Titanium incorporated on the silicon sublattice complexed with gallium incorporated on the silicon sublattice in 4H-silicon carbide (4H polytype, charge -1, on the Si site with 4 C at 1.89 to 1.90 Å and the Si site with 4 C at 1.88 to 1.89 Å, atom: C with 2 Si at 1.83 Å, 1 Ti at 1.97 Å and 1 Ga at 2.01 Å, 2.0 Å from the defect) was studied in HSE06 ΔSCF on r2SCAN geometries (remark: such values missed their lab check), where its core-level C 1s binding-energy shift (relative to the same site in the perfect crystal) equals -1.26 eV and its core-level C 1s binding-energy shift (relative to the mean over C's sites in the perfect crystal) equals -1.23 eV.
Within r2SCAN ΔSCF on r2SCAN+rVV10 geometries, a C atom (in C4H12NSi; bonded to 3 H and C; one of 2 alike) of the adsorbed product of the step O-H* + SiH2(NEt2)2 → O-SiH2(NEt2)* + HNEt2 on hydroxylated monoclinic HfO$_{2}$($\bar{1}$11) surface (2.3 terminal OH/nm², 2.3 bridging OH/nm²) (areal coverage of 0.76 per square nanometer) (remark: not checked against measurements; the product may have lower forms) is found to have a core-level C 1s binding-energy shift (relative to C bonded to 3 H and C in gaseous SiH2(NEt2)2) of -0.42 eV, an initial-state part of the C 1s shift (relative to C bonded to 3 H and C in gaseous SiH2(NEt2)2) of 0.49 eV and a final-state (screening) part of the C 1s shift (relative to C bonded to 3 H and C in gaseous SiH2(NEt2)2) of -0.91 eV.
A C atom (bonded to 2 H and 2 C; one of 2 alike) of intact adsorbed BuSH on bare Mo(110) slab (areal coverage of 0.89 per square nanometer) was studied in r2SCAN ΔSCF on r2SCAN+rVV10 geometries (remark: not checked against measurements; at best metastable, as a reacted form is lower; the hole is probably overscreened in this small cell; a charge-transfer final state, so the main line may lie higher), where its core-level C 1s binding-energy shift (relative to C bonded to 2 H and 2 C in gaseous BuSH, the lower in binding energy of 2 such, after adding the adsorbate-free surface's work function) equals -0.86 eV, its initial-state part of the C 1s shift (relative to C bonded to 2 H and 2 C in gaseous BuSH, the lower in binding energy of 2 such, after adding the adsorbate-free surface's work function) equals 0.82 eV and its final-state (screening) part of the C 1s shift (relative to C bonded to 2 H and 2 C in gaseous BuSH, the lower in binding energy of 2 such, after adding the adsorbate-free surface's work function) equals -1.68 eV.
Within r2SCAN ΔSCF on r2SCAN+rVV10 geometries, a C atom (bonded to 3 H and N) of intact adsorbed HNEtMe on Ru(0001) surface with a 1/4 ML p(2×2) oxygen adlayer in hcp hollow sites (areal coverage of 0.99 per square nanometer) (remark: not checked against measurements) is found to have a core-level C 1s binding-energy shift (relative to C bonded to 3 H and N in gaseous HNEtMe, after adding the adsorbate-free surface's work function) of -0.68 eV, an initial-state part of the C 1s shift (relative to C bonded to 3 H and N in gaseous HNEtMe, after adding the adsorbate-free surface's work function) of 1.52 eV and a final-state (screening) part of the C 1s shift (relative to C bonded to 3 H and N in gaseous HNEtMe, after adding the adsorbate-free surface's work function) of -2.20 eV.
A C atom (in C4H10O3P; bonded to 2 H and 2 C; one of 2 alike) of reacted BuPO3H2 (split into C4H10O3P (on Zr) and H (on O)) on ($\bar{1}$11)-oriented monoclinic ZrO$_{2}$ after surface hydroxylation (4.5 × 10¹⁴ OH/cm² in bridging sites) (areal coverage of 0.75 per square nanometer) was studied in PBEsol ΔSCF on r2SCAN+rVV10 geometries (remark: not checked against measurements; other products may be lower), where its core-level C 1s binding-energy shift (relative to C bonded to 2 H and 2 C in gaseous BuPO3H2, a mean over 2 such atoms) equals -0.84 eV.
Within HSE06 ΔSCF on r2SCAN+rVV10 geometries, a C atom (bonded to H and 2 C; one of 5 alike) of intact adsorbed aniline on clean Cu$_{2}$O(111) (areal coverage of 0.81 per square nanometer) (remark: not checked against measurements; another termination may be more stable; the surface is metastable, as it has a lower form; includes a rearrangement of the slab; less sure, as electrons probably drifted into a level that the hole pulls down) is found to have a core-level C 1s binding-energy shift (relative to C bonded to H and 2 C in gaseous aniline, a mean over 5 such atoms) of 0.07 eV.
Within r2SCAN ΔSCF on r2SCAN+rVV10 geometries, a C atom (in C8H19N2Si; bonded to 3 H and C; one of 6 alike) of reacted SiH2(NHtBu)2 (split into C8H19N2Si (on N and Si), H (on Si) and 2 × H (on N)) on clean (0001) surface of β-Si$_{3}$N$_{4}$ (areal coverage of 0.67 per square nanometer) (remark: not checked against measurements; the surface is metastable, as it has a lower form; other products may be lower) is found to have a core-level C 1s binding-energy shift (relative to C bonded to 3 H and C in gaseous SiH2(NHtBu)2) of -0.34 eV, an initial-state part of the C 1s shift (relative to C bonded to 3 H and C in gaseous SiH2(NHtBu)2) of 0.89 eV and a final-state (screening) part of the C 1s shift (relative to C bonded to 3 H and C in gaseous SiH2(NHtBu)2) of -1.23 eV.
Within PBEsol ΔSCF on r2SCAN+rVV10 geometries, a C atom (in a molecule with no bond to the surface; bonded to 3 C and Ru; one of 3 alike) of intact adsorbed (2,4-dimethylpentadienyl)(ethylcyclopentadienyl)ruthenium on amorphous SiO2 with 4.1 OH per nm² (coverage 0.69 per nm²) (remark: not checked against measurements; one small patch, and a learned potential made the glass; the surface is metastable, as it has a lower form) is found to have a core-level C 1s binding-energy shift (relative to C bonded to 3 C and Ru in gaseous Ru(EtCp)(dmpd), a mean over 3 such atoms) of 0.16 eV.
A C atom (bonded to 2 H and 2 C; C-C 1.52 Å) of intact adsorbed BuSH on bare W(110) slab (areal coverage of 0.88 per square nanometer) was studied in RPBE ΔSCF on r2SCAN+rVV10 geometries (remark: not checked against measurements; at best metastable, as a reacted form is lower; the hole is probably overscreened in this small cell; a charge-transfer final state, so the main line may lie higher), where its core-level C 1s binding-energy shift (relative to C bonded to 2 H and 2 C in gaseous BuSH, 1.52 and 1.53 Å from its heavy neighbours, after adding the adsorbate-free surface's work function) equals -0.87 eV.
A C atom (in C4H10GaO3; bonded to 2 H, C and Ga; C-C 1.54 Å, C-Ga 1.97 Å) of the adsorbed product of the step O-GaEt2* + O3 → O-GaEt(CH2CH2-OOOH)* (earlier: GaEt3 binds at O-H and loses Et as C2H6) on hydroxylated β-Ga2O3(010), with 5.8 terminal OH and 5.8 bridging OH per nm² (coverage 0.73 per nm²) was studied in HSE06 ΔSCF on r2SCAN+rVV10 geometries (remark: not checked against measurements; the product may have lower forms), where its core-level C 1s binding-energy shift (relative to C bonded to 2 H, C and Ga in gaseous GaEt3) equals -0.92 eV.
A C atom (in C2H5Zn; bonded to 3 H and C) of the adsorbed product of the step S-H* + ZnEt2 → S-ZnEt* + C2H6 on zinc-blende ZnS(110) at 1 ML H$_{2}$S (one per top Zn), a third of it split into SH and H (areal coverage of 0.82 per square nanometer) was studied in r2SCAN ΔSCF on r2SCAN+rVV10 geometries (remark: not checked against measurements; the surface is metastable, as it has a lower form; the product may have lower forms), where its core-level C 1s binding-energy shift (relative to C bonded to 3 H and C in gaseous ZnEt2) equals -1.59 eV, its initial-state part of the C 1s shift (relative to C bonded to 3 H and C in gaseous ZnEt2) equals -0.46 eV and its final-state (screening) part of the C 1s shift (relative to C bonded to 3 H and C in gaseous ZnEt2) equals -1.13 eV.
A C atom (in C12H29N3Ta; bonded to 2 H, N and C; 4.0 Å above the adsorbate-free surface's top heavy atom) of the adsorbed product of the step O-H* + Ta(NtBu)(NEt2)3 → O-Ta(NtBu)(NEt2)2* + HNEt2 on hydroxylated h-La$_{2}$O$_{3}$(0001) with 10.0 OH nm⁻² (areal coverage of 0.83 per square nanometer) was studied in r2SCAN ΔSCF on r2SCAN+rVV10 geometries (remark: not checked against measurements; one of several forms of this termination; the surface is metastable, as it has a lower form; the product may have lower forms; a little less sure, as it converged slowly), where its core-level C 1s binding-energy shift (relative to C bonded to 2 H, N and C in gaseous Ta(NtBu)(NEt2)3, a mean over 6 such atoms) equals -1.72 eV and its final-state (screening) part of the C 1s shift (relative to C bonded to 2 H, N and C in gaseous Ta(NtBu)(NEt2)3, a mean over 6 such atoms) equals -0.76 eV.
A C atom (bonded to 3 H and C; one of 8 alike) of intact adsorbed Ti(OiPr)4 on bare α-Al2O3(0001) (coverage 0.73 per nm²) was studied in HSE06 ΔSCF on r2SCAN+rVV10 geometries (remark: not checked against measurements), where its core-level C 1s binding-energy shift (relative to C bonded to 3 H and C in gaseous Ti(OiPr)4) equals -0.21 eV.
A C atom (bonded to H and 2 C) of intact adsorbed acetylacetone (enol) on fluorinated w-ZnO(10$\bar{1}$0), 11.9 F nm⁻² (areal coverage of 0.75 per square nanometer) was studied in r2SCAN ΔSCF on r2SCAN+rVV10 geometries (remark: not checked against measurements; the surface is metastable, as it has a lower form; at best metastable, as a reacted form is lower; a bond of the surface opens), where its core-level C 1s binding-energy shift (relative to C bonded to H and 2 C in gaseous Hacac) equals 1.09 eV, its initial-state part of the C 1s shift (relative to C bonded to H and 2 C in gaseous Hacac) equals 2.09 eV and its final-state (screening) part of the C 1s shift (relative to C bonded to H and 2 C in gaseous Hacac) equals -1.00 eV.
A C atom (bonded to 2 C and N) of intact adsorbed aniline on AlN(0001) with 3/4 ML of F (1 ML = one per top-layer Al atom) (areal coverage of 1.00 per square nanometer) was studied in HSE06 ΔSCF on r2SCAN+rVV10 geometries (remark: not checked against measurements; the slab has an unscreened polarization field; a bond of the surface opens), where its core-level C 1s binding-energy shift (relative to C bonded to N and 2 C in gaseous aniline) equals 1.50 eV.
Within PBEsol ΔSCF on r2SCAN+rVV10 geometries, a C atom (bonded to O and 2 C, and to Ti of the surface) of intact adsorbed hexafluoroacetylacetone (enol) on TiN(111) with a full NH adlayer extending the nitrogen sublattice (areal coverage of 1.08 per square nanometer) (remark: not checked against measurements; an idealized termination; a bond of the surface opens) is found to have a core-level C 1s binding-energy shift (relative to C bonded to O and 2 C in gaseous Hhfac, 1.31, 1.36 and 1.52 Å from its heavy neighbours, after adding the adsorbate-free surface's work function) of -6.03 eV.
A C atom (in C13H17HfO; bonded to H, 2 C and Hf; one of 8 alike) of the adsorbed product of the step Si-H* + Hf(MeCp)2Me(OMe) → Si-Hf(MeCp)2(OMe)* + CH4 on Si(100)-(2×1), with one H on each dimer atom (coverage 0.85 per nm²) was studied in HSE06 ΔSCF on r2SCAN+rVV10 geometries (remark: not checked against measurements; the product may have lower forms), where its core-level C 1s binding-energy shift (relative to C bonded to H, 2 C and Hf in gaseous Hf(MeCp)2Me(OMe), a mean over 4 such atoms) equals -0.25 eV.
Within PBEsol ΔSCF on r2SCAN+rVV10 geometries, a C atom (in CH3In; bonded to 3 H and In) of reacted InMe3 (split into CH3In (on Pt) and 2 × CH3 (on Pt)) on bare Pt(111) slab (areal coverage of 0.94 per square nanometer) (remark: not checked against measurements; other products may be lower; a charge-transfer final state, so the main line may lie higher) is found to have a core-level C 1s binding-energy shift (relative to C bonded to 3 H and In in gaseous InMe3, after adding the adsorbate-free surface's work function) of 0.07 eV.
A C atom (in C5H5; bonded to H and 2 C; one of 4 alike) of the adsorbed product of the step CoCp2 → Co(C5H5)* + C5H5* on bare Al(111) (coverage 0.91 per nm²) was studied in r2SCAN ΔSCF on r2SCAN+rVV10 geometries (remark: not checked against measurements; the product may have lower forms), where its core-level C 1s binding-energy shift (relative to C bonded to 4 H in gaseous CH4, after adding the adsorbate-free surface's work function) equals -2.62 eV, its initial-state part of the C 1s shift (relative to C bonded to 4 H in gaseous CH4, after adding the adsorbate-free surface's work function) equals 1.20 eV and its final-state (screening) part of the C 1s shift (relative to C bonded to 4 H in gaseous CH4, after adding the adsorbate-free surface's work function) equals -3.82 eV.
Beryllium at a substitutional site complexed with arsenic at a substitutional site in cubic diamond (carbon) (charge +1, atom: C with 3 C at 1.52 to 1.54 Å and 1 As at 1.84 Å, 1.8 Å from the defect) was studied in r2SCAN ΔSCF (remark: such values missed their lab check; one k-point can split like atoms by about 0.3 eV), where its core-level C 1s binding-energy shift (relative to the perfect crystal) equals 0.27 eV, its initial-state part of the C 1s shift (relative to the perfect crystal) equals 0.51 eV and its final-state (screening) part of the C 1s shift (relative to the perfect crystal) equals -0.24 eV.
Within r2SCAN ΔSCF on HSE06 geometries, a C atom (bonded to 1 C at 1.58 Å and 3 Si at 1.91 to 1.93 Å; bonded to the added C; 2.1 Å into the 4H-SiC from the interface) at C on Si's site (charge 0; 0.9 Å into the 4H-SiC from the interface) in a stack of model of the nitrided SiO$_{2}$–4H-SiC(11$\bar{2}$0) interface (remark: atoms' shifts narrowly missed their lab check; one small model of the interface) is found to have a core-level C 1s binding-energy shift (relative to the mean line inside the 4H-SiC without the defect) of 0.61 eV.
Within r2SCAN ΔSCF on r2SCAN+rVV10 geometries, a C atom (in C7H9; bonded to 3 H and C) of the adsorbed product of the step Ru(EtCp)2 → Ru(EtCp)* + EtCp* on bare Ir(111) slab (areal coverage of 0.98 per square nanometer) (remark: not checked against measurements; the product may have lower forms) is found to have a core-level C 1s binding-energy shift (relative to C bonded to 3 H and C in gaseous Ru(EtCp)2, after adding the adsorbate-free surface's work function) of -0.29 eV, an initial-state part of the C 1s shift (relative to C bonded to 3 H and C in gaseous Ru(EtCp)2, after adding the adsorbate-free surface's work function) of 1.70 eV and a final-state (screening) part of the C 1s shift (relative to C bonded to 3 H and C in gaseous Ru(EtCp)2, after adding the adsorbate-free surface's work function) of -1.99 eV.
A C atom (in C6H17HfN2O; bonded to 2 H, N and C; one of 2 alike) of the adsorbed product of the step O-Hf(NEtMe)3* + H2O → O-Hf(NEtMe)2(OH)* + HNEtMe (earlier: Hf(NEtMe)4 binds at O-H and loses NEtMe as HNEtMe) on amorphous Ta2O5 with 4.7 OH per nm² (coverage 0.79 per nm²) was studied in PBEsol ΔSCF on r2SCAN+rVV10 geometries (remark: not checked against measurements; one small patch, and a learned potential made the glass; the surface is metastable, as it has a lower form; the product may have lower forms), where its core-level C 1s binding-energy shift (relative to C bonded to 2 H, N and C in gaseous Hf(NEtMe)4) equals -0.84 eV.
A C atom (bonded to 3 H and C) of intact adsorbed EtOH on chlorinated rutile TiO2(110), with 2.6 terminal Cl and 2.6 bridging Cl per nm² (areal coverage of 0.87 per square nanometer) was studied in PBEsol ΔSCF on r2SCAN+rVV10 geometries (remark: not checked against measurements), where its core-level C 1s binding-energy shift (relative to C bonded to 3 H and C in gaseous EtOH) equals -0.04 eV.
A C atom (in a molecule with no bond to the surface; bonded to 2 H, C and Ga; one of 3 alike) of intact adsorbed GaEt3 on bare CoSi$_{2}$(111) slab whose topmost trilayer is Si–Co–Si (areal coverage of 0.91 per square nanometer) was studied in r2SCAN ΔSCF on r2SCAN+rVV10 geometries (remark: not checked against measurements; at best metastable, as a reacted form is lower; a charge-transfer final state, so the main line may lie higher), where its core-level C 1s binding-energy shift (relative to C bonded to 2 H, C and Ga in gaseous GaEt3, after adding the adsorbate-free surface's work function) equals -2.01 eV and its final-state (screening) part of the C 1s shift (relative to C bonded to 2 H, C and Ga in gaseous GaEt3, after adding the adsorbate-free surface's work function) equals -2.21 eV.
A C atom (bonded to 3 H and N; one of 4 alike) of intact adsorbed W(NtBu)2(NMe2)2 on bare Cu(111) (coverage 0.67 per nm²) was studied in PBEsol ΔSCF on r2SCAN+rVV10 geometries (remark: not checked against measurements), where its core-level C 1s binding-energy shift (relative to C bonded to 3 H and N in gaseous W(NtBu)2(NMe2)2, after adding the adsorbate-free surface's work function) equals -0.53 eV.
Within PBEsol ΔSCF on r2SCAN+rVV10 geometries, a C atom (bonded to 3 H and N; one of 6 alike) of intact adsorbed ZrCp(NMe2)3 on TiSi$_{2}$(001) (Strukturbericht C54, clean surface) (areal coverage of 0.64 per square nanometer) (remark: not checked against measurements; the thin slab distorts; the surface is metastable, as it has a lower form; at best metastable, as a reacted form is lower) is found to have a core-level C 1s binding-energy shift (relative to C bonded to 3 H and N in gaseous ZrCp(NMe2)3, after adding the adsorbate-free surface's work function) of -1.15 eV.
A C atom (bonded to 3 H and N; C-N 1.44 Å; one of 7 alike) of intact adsorbed Sn(NMe2)4 on bare cubic TaN(100), distorted (coverage 0.65 per nm²) was studied in r2SCAN ΔSCF on r2SCAN+rVV10 geometries (remark: not checked against measurements; the thin slab distorts; the surface is metastable, as it has a lower form; the slab is probably too thin, so it may be 0.4 eV off; at best metastable, as a reacted form is lower), where its core-level C 1s binding-energy shift (relative to C bonded to 3 H and N in gaseous Sn(NMe2)4, after adding the adsorbate-free surface's work function) equals -1.29 eV, its initial-state part of the C 1s shift (relative to C bonded to 3 H and N in gaseous Sn(NMe2)4, after adding the adsorbate-free surface's work function) equals 1.03 eV and its final-state (screening) part of the C 1s shift (relative to C bonded to 3 H and N in gaseous Sn(NMe2)4, after adding the adsorbate-free surface's work function) equals -2.32 eV.